Computed values

According to B3LYP, hambergite (Be2(BO3)(OH)) has an electronic contribution to the dielectric constant of 2.45.